Calculated properties

[HSE06] PbLuO2F [Pnma]: computed VBM–CBM gap = 3.76 eV
[r2SCAN] Nb4RhSi [P4/mcc], no spin: computed VBM–CBM gap = 0.00 eV
[PBE] Pt2TbZn [#194] (remark: 4f levels left out): computed VBM–CBM gap = 0.00 eV
[r2SCAN] GeMn2Rh4Ti [#129]: computed VBM–CBM gap = 0.00 eV
[GW (G0W0@r2SCAN)] B9O [C2/m], start: r²SCAN: computed VBM–CBM gap = 3.71 eV
[r2SCAN] Ag2AuIn4Sn2 [#164]: computed VBM–CBM gap = 0.00 eV
[r2SCAN] N2Na2Th [#164]: computed VBM–CBM gap = 2.26 eV
[PBE] Pu2Tc3Ru3B4 [P6/mmm]: computed VBM–CBM gap = 0.00 eV